DFT results

r²SCAN run on tetragonal Th₅OsAs₄ (#129) finished: mass per unit volume = 10.21 g/cm^3, signed distance to the hull of all other phases (positive above) = 25 meV/atom, cohesive energy per atom = 6.25 eV/atom, N(EF) = 0.55 per eV per atom